Simulation summary

1. Mg3Hf2TaN6 in No. 12, neutral Mg on the Hf site (Mg_Hf), 36-atom supercell: HSE06 hybrid DFT DOS within ~0.4 eV of EF 0.078 states/eV per atom
2. Zr4TiCrN6 in No. 156, B substituting for N (B_N) (site 3 of 6), 1 out of 24: DFT (PBEsol) DOS within ~0.4 eV of EF 0.322 states/eV per atom, spin polarisation near the Fermi level -10.57 %, net spin magnetization integrated over the cell 7.683 Bohr magnetons, maximum local spin moment 1.855 Bohr magnetons
3. HfTa2NbC4 in No. 25, Ti substituting for Ta (Ti_Ta) (site 2 of 2), 1 out of 8: r2SCAN meta-GGA DOS within ~0.4 eV of EF 0.302 states/eV per atom
4. Sc4Ga3Ge in No. 25, Sn substituting for Ga (Sn_Ga) (site 1 of 3), 1 out of 12: rev-vdW-DF2 DOS within ~0.4 eV of EF 0.727 states/eV per atom
5. Ti8C4NO3 in No. 166, Si substituting for C (Si_C) (site 1 of 2), dopant: Si, 6.25%: HSE06 hybrid DFT DOS within ~0.4 eV of EF 0.302 states/eV per atom
6. Zr4PtSi in No. 124: HSE12 DOS within ~0.4 eV of EF 0.656 states/eV per atom
7. LaScAl4 in No. 12, neutral Sc on the La site (Sc_La), 36-atom supercell: DFT-LDA DOS within ~0.4 eV of EF 0.619 states/eV per atom
8. Fe3PdNi4 in No. 51, Co substituting for Fe (Co_Fe) (site 3 of 3), 1 out of 12: EV93 DOS within ~0.4 eV of EF 0.806 states/eV per atom, spin polarisation near the Fermi level -61.04 %, net spin magnetization integrated over the cell 44.54 Bohr magnetons, maximum local spin moment 2.937 Bohr magnetons
9. MgLaCuGa in No. 216, Pb substituting for Mg (Pb_Mg), 1 out of 8: r2SCAN meta-GGA DOS within ~0.4 eV of EF 0.413 states/eV per atom
10. RhPd3 in No. 221, neutral vacant Pd site (Vac_Pd), 32-atom supercell: r2SCAN meta-GGA DOS within ~0.4 eV of EF 1.572 states/eV per atom
11. TiPd6Bi in P4/mmm: rev-vdW-DF2 DOS within ~0.4 eV of EF 0.544 states/eV per atom
12. CaAu2 in No. 74, neutral vacant Ca site (Vac_Ca), 24-atom supercell: DFT (PBEsol) DOS within ~0.4 eV of EF 0.310 states/eV per atom